First-principles data

PET-OMAD-S+D3(BJ) (machine-learned potential) predicts that BeCd4SeS4 in P1 has a B_0 of 68 GPa.
SevenNet-l3i5 (machine-learned potential) predicts that V4Co4SiGe3 in No. 215 has a B_0 of 181 GPa.
PET-OMat-S (machine-learned potential) predicts that Cs2AgCuBr6 in No. 139 has a B_0 of 11 GPa.
PET-MAD-S 1.6 (machine-learned potential) gives HfTi7Mo6 in No. 6 a B_0 of 144 GPa.
r²SCAN gives TiCuSn4 in P4/mcc a B_0 of 80 GPa.
PBEsol predicts that Hf2TiPt2NiAl3 in Amm2 has a B_0 of 167 GPa.
PBEsol gives Ba6Mg2In in No. 69 a B_0 of 14 GPa.
MACE-MPA-0 (machine-learned potential) predicts that Ta6TiC7 in R-3m has a B_0 of 359 GPa.
PBEsol predicts that LaIr2Al3 in Cmcm has a B_0 of 132 GPa.
r²SCAN predicts that Pd3AsSe in No. 12 has a B_0 of 94 GPa.
SevenNet-l3i5 (machine-learned potential) predicts that TaIr8 in I4/mmm has a B_0 of 332 GPa.
MACE-MPA-0 (machine-learned potential) gives MgBe2Se3 in No. 9 a B_0 of 63 GPa.
SevenNet-0 (machine-learned potential) predicts that ScAg3Zn2 in No. 194 has a B_0 of 80 GPa.
SevenNet-0+D3(BJ) (machine-learned potential) gives Sb2OSTe in No. 12 a B_0 of 24 GPa.
SevenNet-0 (machine-learned potential) gives Rh4Co in No. 87 a B_0 of 248 GPa.
r²SCAN predicts that Zr2SiGeO8 in I-4m2 has a B_0 of 219 GPa.